{"formula": "[AsO(C₆H₄O₂)(OH)]2− in water", "case": "trigonal pyramidal, singlet, ligand bound by 1 phenolic O; ligand, in any protonation state: catecholate", "xc": "ωB97M-V/SMD//B3LYP-D4 with no outer waters", "q_IAO(As) [e]": 1.22, "summed intrinsic-atomic-orbital charge over the catecholate ligand [e]": -1.44, "net charge of the coordinated OH group in the intrinsic atomic orbital basis [e]": -0.60, "net charge on the oxo O atom from IAO population analysis [e]": -1.17, "q_IAO(most positive H) [e]": 0.350}